Calculated properties

formula, system, functional, remark, "impurity segregation energy from substitutional solution in bulk copper, energetically most favourable site (negative if bound) [eV]"
Zr at the Σ5 (210)[001] symmetric tilt grain boundary in fcc Cu, one solute atom per 0.86 nm², r2SCAN, this method missed its lab check, -1.11